Calculated properties

- PdZrS$_{4}$ (P2/m), (100) plane strained biaxially by +2.4%: vdW-DF (remark: without LO-TO splitting) highest Γ-point phonon frequency 307 cm-1
- Mn$_{4}$LaRbAs$_{4}$ (C2/m): MACE-MPA-0 (machine-learned potential) (remark: without LO-TO splitting) highest Γ-point phonon frequency 258 cm-1
- Sr2TiPbO6 (P4/mmm): SevenNet-l3i5 (machine-learned potential) (remark: without LO-TO splitting) highest Γ-point phonon frequency 731 cm-1
- Pd$_{3}$Co$_{3}$Fe$_{2}$ (P$\bar{4}$m2): PET-OMat-S (machine-learned potential) (remark: without LO-TO splitting) highest Γ-point phonon frequency 241 cm-1